At the r2SCAN+rVV10 level, tetragonal SrBa3S4(111) surface (P4/mmm, tetragonal) (terminated by half a layer of BaS, with BaS and SrS beneath) shows a filled surface-state level above Ev of 0.34 eV and an azimuthally averaged tensile surface stress of 0.5 N/m. According to DFT-r2SCAN, the (110) surface of Bi2MoO6 (Cmce) (ending in O over Bi, O and MoO2) has a filled surface-state level above Ev of 0.24 eV and an azimuthally averaged tensile surface stress of -1.2 N/m. According to r2SCAN+U, hexagonal delafossite FeAgO2(10-10) surface (AgO2-terminated, with 2 Fe beneath) has a filled surface-state level above Ev of 0.31 eV and an azimuthally averaged tensile surface stress of 1.1 N/m. At the DFT-r2SCAN level, the (11-20) surface of La3CuSnS7 (P63) (ending in La over La and 2 S) shows a filled surface-state level above Ev of 0.47 eV, an E_CBM − ESS (lowest unoccupied surface state) of 0.64 eV and an azimuthally averaged tensile surface stress of 0.3 N/m. At the DFT-r2SCAN level, the (101) surface of Ba2Cu2CoO2S2 (I4/mmm) (ending in half a plane of O over Ba) shows a filled surface-state level above Ev of 0.12 eV and an azimuthally averaged tensile surface stress of -0.5 N/m. According to DFT-r2SCAN, triclinic Ho2ZnS2O14Te2(011) surface (P-1, triclinic) (O-terminated, with half a layer of S2O2, O, O and Ho beneath) (remark: 4f levels left out) has a filled surface-state level above Ev of 0.82 eV and an azimuthally averaged tensile surface stress of 0.7 N/m. At the DFT-r2SCAN level, the (010) surface of Sr3WO6 (P21/c) (ending in O over O and SrO) shows a filled surface-state level above Ev of 0.99 eV and an azimuthally averaged tensile surface stress of 0.4 N/m. At the r2SCAN+rVV10 level, orthorhombic AlCsBr4(001) surface (Pnma, orthorhombic) (Br-terminated, with Br and CsBr2 beneath) shows a filled surface-state level above Ev of 0.22 eV and an azimuthally averaged tensile surface stress of 0.1 N/m. At the r2SCAN+U level, the (11-20) surface of CrMoF6 (R-3) (ending in F over F and F) shows a filled surface-state level above Ev of 1.35 eV, an E_CBM − ESS (lowest unoccupied surface state) of 0.77 eV and an azimuthally averaged tensile surface stress of -0.3 N/m. According to DFT-r2SCAN, monoclinic NbGaCa2O6(111) surface (C2/m, monoclinic) (terminated by 2 O, with O beneath) has a filled surface-state level above Ev of 0.64 eV and an azimuthally averaged tensile surface stress of 0.8 N/m. According to DFT-r2SCAN, the (101) surface of Ca4(CN2)N2 (Pnma) (ending in Ca over N, N (out of CN), Ca, C (out of CN) and N) has a filled surface-state level above Ev of 0.24 eV, an E_CBM − ESS (lowest unoccupied surface state) of 0.80 eV and an azimuthally averaged tensile surface stress of 0.4 N/m. At the DFT-r2SCAN level, rhombohedral Cd2HgO3(10-14) surface (R-3m, rhombohedral) (O-terminated, with Cd beneath) shows a filled surface-state level above Ev of 0.16 eV and an azimuthally averaged tensile surface stress of 1.1 N/m. At the DFT-r2SCAN level, monoclinic Cr2CoSe4(20-1) surface (C2/m, monoclinic) (Se-terminated, with Cr beneath) shows a filled surface-state level above Ev of 0.12 eV and an azimuthally averaged tensile surface stress of 1.0 N/m. At the DFT-r2SCAN level, hexagonal FeI3O9(10-10) surface (P63, hexagonal) (O-terminated, with O, I and O beneath) shows a filled surface-state level above Ev of 0.42 eV and an azimuthally averaged tensile surface stress of 0.1 N/m. According to DFT-r2SCAN, the (110) surface of Ba2CaTeO6 (Fm-3m) (ending in 2 O over Ba2CaTeO2) has a filled surface-state level above Ev of 0.44 eV, an E_CBM − ESS (lowest unoccupied surface state) of 0.72 eV and an azimuthally averaged tensile surface stress of 0.0 N/m. According to DFT-r2SCAN, orthorhombic BaSi2O2N2(010) surface (Pbcn, orthorhombic) (N-terminated, with Si beneath) has a filled surface-state level above Ev of 0.11 eV and an azimuthally averaged tensile surface stress of 0.5 N/m.